Computed values

Na2HgSiS4 (space group I-42m), on the lattice of Ag2HgSiS4 by WC → calculated smallest direct gap 1.763 eV
yttrium indium nitride (YInN2) (space group I41/amd) by r2SCAN → calculated smallest direct gap 1.798 eV